Ge11C (space group #156), -0.8% (0001) biaxial strain by PET-OMat-S (machine-learned potential) -> atomic volume 21.7 Å³ per atom
PbSnCS (space group #156) by LDA -> DOS at the Fermi level 0.075 states/eV per atom, C11 171.1 GPa, C12 52.73 GPa, C13 11.05 GPa, C33 31.58 GPa, C44 -18.01 GPa